DFT results

| Crystal | Symmetry | System | Method | Remark | Result |
|---|---|---|---|---|---|
| tetragonal Nb$_{5}$VW$_{4}$(110) surface | P4/mmm | slab thickness = 9.0 Å | DFT-HSE06 | doubtful: it includes the strain energy of another functional's geometry | surface formation energy 2.83 J m-2 |
| monoclinic CsKAcBiTe$_{4}$ | P2/m | - | BEEF-vdW | - | electron band mass 0.25 m₀ |
| AlB2-type TaB2 | P6/mmm | - | LDA (VWN) | - | DOS near E$_{F}$ (about ±0.4 eV) 0.325 states/eV per atom |
| rhombohedral Pd$_{3}$S$_{2}$(10$\bar{1}$1) surface | R32 | slab thickness = 17.5 Å | DFT-PBEsol | - | workfunction 4.87 eV |
| trigonal La$_{3}$GeS$_{2}$(11$\bar{2}$0) surface | P$\bar{3}$m1 | slab thickness = 4.2 Å | DFT-r2SCAN | - | average nearest-neighbor distance 2.785 Å; height difference between the highest and lowest nuclei in the film 2.267 Å; minimum distance between any two atoms 2.725 Å |
| trigonal GaAl$_{5}$P$_{2}$As$_{4}$ | P3m1 | neutral Al$_\text{P}$ defect (next to 4 Al), supercell of 48 atoms | r2SCAN+D3(BJ)-ATM | doubtful | net magnetic moment of the simulation cell (spin only) 0.222 Bohr magnetons; largest atomic spin magnetic moment 0.038 Bohr magnetons |
| Zr5C4N | Immm | neutral C vacancy (site 2 of 2), 30-atom cell, from the pure elements | PET-MAD-S 1.6 (machine-learned potential) | - | E$_{f}$ 1.49 eV |
| monoclinic YZrSe$_{3}$ | P2$_{1}$/m | - | DFT-r2SCAN | - | lattice constant a 7.809 Å; length of lattice vector b 3.886 Å; lattice constant c 8.077 Å; crystal density 5.701 g/cm³; average nearest-neighbor distance 2.724 Å; conventional unit cell angle β 97.67 degrees |